{"formula": "(La, Ta) co-doped monoclinic Hf0.5Zr0.5O2 (P21/c) with 6.25% La and 6.25% Ta on the cation sites", "case": "polar-phase (001) in-plane lattice, ε∥ = +2%, this phase in its lowest-energy epitaxial orientation, single quasirandom Hf14Zr14La2Ta2O64 supercell", "xc": "r²SCAN+rVV10", "effective CN of La": 6.6, "average length of bonds to La [Å]": 2.354, "effective CN of Hf": 6.5, "average length of bonds to Hf [Å]": 2.125, "effective CN of Zr": 6.6, "average length of bonds to Zr [Å]": 2.141}